With MACE-MPA-0 (machine-learned potential), we obtain for Sc3GaAl2N6 (space group Cm) (+3.38% shear strain between [100] and [001]) a strain energy per atom of 3.548 meV atom⁻¹ and a shear stress τ of 2.663 GPa.
With rev-vdW-DF2, we obtain for Ge2Bi2Te5 (space group No. 160) ((0001)-plane biaxial strain: -1%) a strain energy per atom of 1.517 meV atom⁻¹ and an average in-plane stress (tensile positive) of -0.737 GPa.
Calculations on TaNbSe5 (space group Cm) (-1.5% uniaxial strain along [001]) with GGA-PBE yield a strain energy per atom of 0.827 meV atom⁻¹ and an applied uniaxial stress (σ > 0 for tension) of -0.328 GPa.
With GGA-PBEsol, we obtain for AlGa2BN4 (space group No. 6) ((001)-plane biaxial strain: -3%) a strain energy per atom of 26.34 meV atom⁻¹ and an average in-plane stress (tensile positive) of -14.92 GPa.
Calculations on rutile TiO2 (space group P42/mnm) (+1.5% biaxial strain in the (100) plane) with DFT-LDA yield a strain energy per atom of 4.355 meV atom⁻¹ and an average in-plane stress (tensile positive) of 4.794 GPa.
Calculations on In6AsSb5 (space group No. 156) ((0001)-plane biaxial strain: +3%) with PET-OMat-S (machine-learned potential) yield a strain energy per atom of 15.17 meV atom⁻¹ and an average in-plane stress (tensile positive) of 2.146 GPa.
With GGA-PBEsol, we obtain for zinc-blende cadmium sulfide (space group No. 216) ((110)-plane biaxial strain: -0.5%) a strain energy per atom of 0.488 meV atom⁻¹ and an average in-plane stress (tensile positive) of -0.448 GPa.
Calculations on TlSbO2 (space group No. 99) ((001)-plane biaxial strain: -1.5%) with PBEsol+D3(BJ) yield a strain energy per atom of 4.597 meV atom⁻¹ and an average in-plane stress (tensile positive) of -2.889 GPa.